| compound | system | theory | remark | result |
|---|---|---|---|---|
| transition state for the gas-phase abstraction reaction HfF4 + CH3 → HfF3 + CH3F | on the doublet potential energy surface | ωB97X-D3(BJ) | - | Hf-F distance (breaking bond) 2.08 Å; Hf-F Mayer bond order (breaking bond) 0.51; C-F distance (forming bond) 1.72 Å; C-F Mayer bond order (forming bond) 0.37 |
| gaseous HfF2(NMe2)⁻ | singlet, anion of: (dimethylamido)difluorohafnium | ωB97X-D3(BJ) | - | Hf-F distance (center to ligand) 1.954 Å; Hf-N distance 2.056 Å; F-Hf-F angle 128 degrees; F-Hf-N angle 116 degrees |
| gaseous HfFCl2⁺ | singlet, cation of: dichlorofluorohafnium | ωB97X-D3(BJ) | - | Hf-F distance 1.846 Å; Hf-Cl distance (center to ligand) 2.255 Å; Cl-Hf-Cl angle 111 degrees; Cl-Hf-F angle 111 degrees |
| gas-phase ligand-exchange reaction HfF4 + AlH3 → HfHF3 + AlH2F | - | ωB97X-D3(BJ) | - | Hf-F distance (reacting bond in the first reactant) 1.90 Å; Hf-F Mayer bond order (reacting bond in the first reactant) 0.98; Hirshfeld charge on the Hf in the first reactant 1.07 e; Al-H distance (reacting bond in the second reactant) 1.59 Å; Al-H Mayer bond order (reacting bond in the second reactant) 0.95; Hirshfeld charge on the Al in the second reactant 0.49 e |
| gaseous HfF3(NH2)⁺ | doublet, cation of: amidotrifluorohafnium | ωB97X-D3(BJ) | - | Hf-F distance (center to ligand) 1.870 Å; Hf-N distance 2.286 Å; smallest F-Hf-F angle 114 degrees; largest F-Hf-F angle 115 degrees; smallest F-Hf-N angle 103 degrees; largest F-Hf-N angle 104 degrees |
| gaseous HfF3(NMe2)⁻ | doublet, anion of: (dimethylamido)trifluorohafnium | ωB97X-D3(BJ) | - | Hf-F distance (center to ligand) 1.990 Å; Hf-N distance 2.102 Å; smallest F-Hf-F angle 93 degrees; largest F-Hf-F angle 171 degrees; smallest F-Hf-N angle 91 degrees; largest F-Hf-N angle 136 degrees |
| gaseous HfF(NMe2)3⁻ | doublet, anion of: tris(dimethylamido)fluorohafnium | ωB97X-D3(BJ) | the ion is at best metastable | Hf-F distance 2.010 Å; shortest Hf-N distance (center to ligand) 2.097 Å; longest Hf-N distance (center to ligand) 2.134 Å; smallest F-Hf-N angle 93 degrees; largest F-Hf-N angle 168 degrees; smallest N-Hf-N angle 93 degrees |
| gaseous HfFCl⁻ | doublet, anion of: chlorofluorohafnium | ωB97X-D3(BJ) | - | Hf-F distance 1.960 Å; Hf-Cl distance 2.449 Å; Cl-Hf-F angle 180 degrees |
| gaseous HfF4(SMe2) | - | PBE0-D3(BJ) | - | Hf-F distance (centre to ligand) 1.908 Å; Hf-S distance (centre to ligand) 2.816 Å; intrinsic atomic orbital charge on the central Hf 1.86 e; Bader charge on the central Hf 2.79 e |
| gaseous HfF4 | - | PBE0-D3(BJ) | - | Hf-F distance (centre to ligand) 1.887 Å; intrinsic atomic orbital charge on the central Hf 1.99 e; Bader charge on the central Hf 2.82 e |
| transition state for the gas-phase silylation reaction HfF4 + Si2H6 → Hf(SiH3)F3 + SiH3F | on the S = 0 spin surface | ωB97X-D3(BJ) | - | Hf-F distance (breaking bond) 2.23 Å; Hf-F Mayer bond order (breaking bond) 0.31; Si-Si distance (breaking bond) 2.70 Å; Si-Si Mayer bond order (breaking bond) 0.51; Hf-Si distance (forming bond) 2.77 Å; Hf-Si Mayer bond order (forming bond) 0.53 |
| gas-phase reaction HfI4 + SiF(OSiH3)3 → HfFI3 + SiI(OSiH3)3 | second reactant: a molecular model of a fluoride; surface modeled: silica | ωB97X-D3(BJ) | - | Hf-F distance (new bond in the first product) 1.88 Å; Hf-F Mayer bond order (new bond in the first product) 1.08; Hirshfeld charge on the Hf in the first product 0.55 e; Si-I distance (new bond in the second product) 2.43 Å; Si-I Mayer bond order (new bond in the second product) 1.07; Hirshfeld charge on the Si at the reaction site in the second product 0.53 e |